First-principles data

Q: What does r2SCAN give for Fe$_{4}$Ni$_{5}$Zn in P4/mmm?
A: The mass per unit volume is 8.59 g/cm3, the ΔE vs. competing phases is 13 meV per atom, the E$_{coh}$ per atom is 4.46 eV/atom and the DOS at the Fermi level is 0.57 per eV per atom.

Task: estimate the r2SCAN result for orthorhombic gadolinium aluminate.
Answer: mass per unit volume 7.45 g/cm3, ΔE vs. competing phases -20 meV per atom and E$_{coh}$ per atom 6.80 eV/atom
Measurements on it find a density of 7.44 g/cm³ (perovskite, from unit-cell volume).

Task: estimate the r2SCAN+rVV10 result for InSbSe$_{4}$ in P2/m.
Answer: mass per unit volume 5.87 g/cm3, ΔE vs. competing phases 69 meV per atom, E$_{coh}$ per atom 3.03 eV/atom and DOS at the Fermi level 0.11 per eV per atom

Q: What does r2SCAN give for Ti6CrCo5 in Cmmm?
A: The mass per unit volume is 6.60 g/cm3, the ΔE vs. competing phases is 20 meV per atom, the E$_{coh}$ per atom is 4.92 eV/atom and the DOS at the Fermi level is 0.48 per eV per atom.

Task: estimate the r2SCAN result for Y3Sb5O12 in I-43m.
Answer: mass per unit volume 5.65 g/cm3, ΔE vs. competing phases -42 meV per atom and E$_{coh}$ per atom 5.37 eV/atom

Q: What does r2SCAN give for NaHgIn in Pnma?
A: The mass per unit volume is 7.23 g/cm3, the ΔE vs. competing phases is -2 meV per atom and the DOS at the Fermi level is 0.27 per eV per atom.

Q: What does r2SCAN give for NbSn in P2$_{1}$3?
A: The mass per unit volume is 8.70 g/cm3, the ΔE vs. competing phases is 57 meV per atom, the E$_{coh}$ per atom is 4.96 eV/atom and the DOS at the Fermi level is 0.41 per eV per atom.

Q: What does r2SCAN give for Y5BeS4 in I4/m?
A: The mass per unit volume is 4.50 g/cm3, the ΔE vs. competing phases is 7 meV per atom, the E$_{coh}$ per atom is 5.47 eV/atom and the DOS at the Fermi level is 0.30 per eV per atom.

Task: estimate the r2SCAN result for K$_{3}$Sr in Pm-3m.
Answer: mass per unit volume 1.21 g/cm3, ΔE vs. competing phases 117 meV per atom and DOS at the Fermi level 0.97 per eV per atom

Task: estimate the r2SCAN+rVV10 result for Y2PdSb2 in P63mc.
Answer: mass per unit volume 6.95 g/cm3, ΔE vs. competing phases 42 meV per atom, E$_{coh}$ per atom 5.01 eV/atom and DOS at the Fermi level 0.09 per eV per atom

Q: What does r2SCAN give for Zr$_{3}$Rh$_{5}$ in Cmcm?
A: The mass per unit volume is 9.94 g/cm3, the ΔE vs. competing phases is -31 meV per atom, the E$_{coh}$ per atom is 6.38 eV/atom and the DOS at the Fermi level is 0.37 per eV per atom.

Q: What does r2SCAN give for diniobium carbide in P-3m1?
A: The mass per unit volume is 7.75 g/cm3, the ΔE vs. competing phases is 11 meV per atom, the E$_{coh}$ per atom is 7.41 eV/atom and the DOS at the Fermi level is 0.27 per eV per atom.
Measurements on Nb2C (P-3m1) find a density of 7.85 g/cm³ (Mo2C type, x-ray). Measurements on Nb2C (hexagonal, P63/mmc) find a cohesive energy of 8.1 eV per atom (atomization energy from thermochemical data at 298 K).

Task: estimate the PBEsol result for MgHf$_{4}$N$_{5}$ in I4/m.
Answer: mass per unit volume 12.00 g/cm3, ΔE vs. competing phases 11 meV per atom and DOS at the Fermi level 0.20 per eV per atom

Q: What does r2SCAN+U give for ordered In$_{1.5}$Ga$_{0.5}$TiO$_{5}$ in P2$_{1}$?
A: The mass per unit volume is 6.14 g/cm3 and the ΔE vs. competing phases is 11 meV per atom.

Q: What does r2SCAN+rVV10 give for ordered AlSb$_{0.5}$As$_{0.5}$ in I-42d?
A: The mass per unit volume is 4.04 g/cm3, the ΔE vs. competing phases is 18 meV per atom and the E$_{coh}$ per atom is 3.74 eV/atom.

Task: estimate the r2SCAN result for V$_{6}$RhCu in Pm-3.
Answer: mass per unit volume 7.50 g/cm3, ΔE vs. competing phases 34 meV per atom, E$_{coh}$ per atom 4.84 eV/atom and DOS at the Fermi level 0.87 per eV per atom